DFT results

When FeCo4Pd3B8 [P1, No. 1] is calculated with r²SCAN (remark: doubtful: it includes the strain energy of another functional's geometry), the alloy formation enthalpy from the P21/c parent compounds CoPdB2 and FeCoB2 is 2.137 meV/atom.